DFT results

Compound & Symmetry & Method & Result \\
\hline
ZrHf$_{2}$Sc$_{2}$ & No. 166 & r²SCAN & DOS(E$_{F}$) (with SOC) 1.26 per eV per atom; cohesive energy per atom with spin-orbit coupling (SOC) 5.05 eV/atom \\
AgZrSi & No. 187 & r²SCAN & color coordinate L* 76; redness (a*) -1; b* value 3; CIELAB chroma C* 3 \\
HfCu$_{2}$Li$_{2}$S$_{4}$ & No. 12 & r²SCAN & volume 16.9 Å³/atom \\
BiPd$_{6}$Hf & No. 123 & r²SCAN & number of 5d electrons per hafnium atom in filled states 2.7; mean energy of the filled hafnium 5d states measured from the Fermi level -3.64 eV; number of 4d electrons per palladium atom in filled states 9.3; mean energy of the filled palladium 4d states measured from the Fermi level -3.30 eV; number of 6s electrons per bismuth atom in filled states 1.7; mean energy of the filled bismuth 6s states measured from the Fermi level -11.58 eV \\